Calculated properties

At the PBEsol level, ordered Cd0.25Zn0.75O (space group Cm) (+3.6% biaxial strain in (001), no Poisson relaxation) (remark: doubtful) shows an energy relative to the unstrained cell of 24.02 meV/atom.
At the PET-OMat-S (machine-learned potential) level, ordered Cd0.5Zn0.5O (space group R3m) (+2% biaxial strain in (0001), no Poisson relaxation) shows an energy relative to the unstrained cell of 7.555 meV/atom and a mean in-plane stress, positive in tension of 3.989 GPa.
According to GFN1-xTB (tight binding), Co3PdSi4 (space group R3) (+2% biaxial strain in the (10-10) plane) has an energy relative to the unstrained cell of 6.301 meV/atom and a mean in-plane stress, positive in tension of 3.838 GPa.
At the r²SCAN level, delta-AuSn (space group P63/mmc) (+2% biaxial strain in the (10-10) plane) (remark: doubtful) shows an energy relative to the unstrained cell of 3.654 meV/atom.
At the EAM (force field) level, Al5 Ni1 (space group C2/m) (+1.5% isotropic strain within the (001) plane) shows an energy relative to the unstrained cell of 3.189 meV/atom and a mean in-plane stress, positive in tension of 2.278 GPa.
According to PET-OMAD-S (machine-learned potential), ordered HfSn0.5Si0.5O4 (space group I-4m2) (+3% isotropic strain within the (001) plane) has an energy relative to the unstrained cell of 20.95 meV/atom and a mean in-plane stress, positive in tension of 8.951 GPa.
At the PBE+D3 level, As1 Ga1 In2 N2 (space group P3m1) (+2% [0001] uniaxial strain, lateral dimensions fixed) shows an energy relative to the unstrained cell of 4.179 meV/atom and a uniaxial stress, positive in tension of 3.399 GPa.
According to CHGNet 0.3.0 (machine-learned potential), ordered ZnS0.2Se0.4Te0.4 (space group Imm2) (-0.8% uniaxial strain parallel to [100]) has an energy relative to the unstrained cell of 0.188 meV/atom and a uniaxial stress, positive in tension of -0.225 GPa.
According to PBEsol, copper aluminum oxide (space group I-42d) (+0.8% isotropic strain within the (001) plane) has an energy relative to the unstrained cell of 0.546 meV/atom and a mean in-plane stress, positive in tension of 1.135 GPa.
According to PET-OMAD-S (machine-learned potential), ordered W0.5Mo0.5PAs (space group Cm) (+2% isotropic strain within the (100) plane) has an energy relative to the unstrained cell of 11.64 meV/atom and a mean in-plane stress, positive in tension of 5.922 GPa.
At the PET-OMat-S (machine-learned potential) level, Sn3Ge7 (space group R3m) (+1.5% biaxial strain in the (0001) plane) shows an energy relative to the unstrained cell of 3.727 meV/atom and a mean in-plane stress, positive in tension of 1.417 GPa.
At the CHGNet 0.3.0 (machine-learned potential) level, ordered Hf0.25Ti0.75O2 (space group C222) (-3% isotropic strain within the (100) plane) shows an energy relative to the unstrained cell of 12.08 meV/atom and a mean in-plane stress, positive in tension of -5.213 GPa.
At the SevenNet-0 (machine-learned potential) level, NdPd2Si2 (space group I4/mmm) (+2.4% biaxial strain in the (001) plane) shows an energy relative to the unstrained cell of 8.046 meV/atom and a mean in-plane stress, positive in tension of 2.900 GPa.
At the PBE+D3(BJ) level, ZrNBr (space group Pmmn) (+1.6% biaxial strain in the (001) plane) shows an energy relative to the unstrained cell of 6.241 meV/atom and a mean in-plane stress, positive in tension of 2.953 GPa.
According to PET-OMAD-S (machine-learned potential), β-Ge3N4 (space group P63/m) (-1% biaxial strain in the (0001) plane) has an energy relative to the unstrained cell of 3.125 meV/atom and a mean in-plane stress, positive in tension of -4.086 GPa.
At the SevenNet-l3i5 (machine-learned potential) level, magnesium metagermanate (space group C2/m) (+1.5% isotropic strain within the (001) plane) shows an energy relative to the unstrained cell of 0.819 meV/atom and a mean in-plane stress, positive in tension of 0.793 GPa.
According to PET-OMat-S+D3(BJ) (machine-learned potential), silver cobalt oxide (space group R-3m) (+1.5% shear deformation between [0001] and [11-20]) has an energy relative to the unstrained cell of 0.104 meV/atom and a shear stress of 0.234 GPa.
At the MACE-MPA-0 (machine-learned potential) level, In2PSb (space group P3m1) (-0.5% biaxial strain in the (0001) plane) shows an energy relative to the unstrained cell of 0.475 meV/atom and a mean in-plane stress, positive in tension of -0.492 GPa.
At the SevenNet-0 (machine-learned potential) level, Cu2NiSn (space group Amm2) (+2% biaxial strain in the (001) plane, other dimensions held) shows an energy relative to the unstrained cell of 9.893 meV/atom and a mean in-plane stress, positive in tension of 5.391 GPa.
According to r²SCAN+rVV10, Pb3 S2 Te1 (space group I4/mmm) (-1% uniaxial strain parallel to [001]) has an energy relative to the unstrained cell of 1.244 meV/atom and a uniaxial stress, positive in tension of -1.403 GPa.
According to rev-vdW-DF2, Hg2ClI (space group I4mm) (+3% uniaxial strain along [110]) has an energy relative to the unstrained cell of 2.138 meV/atom and a uniaxial stress, positive in tension of 0.748 GPa.
According to PET-OMat-S (machine-learned potential), Al1 Ni2 Sb1 Ti2 (space group R3m) (+0.8% isotropic strain within the (0001) plane) has an energy relative to the unstrained cell of 1.476 meV/atom and a mean in-plane stress, positive in tension of 1.785 GPa.
According to MEAM (force field), rock-salt TiN (space group Fm-3m) (+0.8% uniaxial strain along [001]) has an energy relative to the unstrained cell of 1.119 meV/atom and a uniaxial stress, positive in tension of 4.648 GPa.
According to GFN1-xTB (tight binding), zinc-blende Si0.5Ge0.5 (-1.6% isotropic strain within the (110) plane) has an energy relative to the unstrained cell of 5.681 meV/atom and a mean in-plane stress, positive in tension of -2.449 GPa.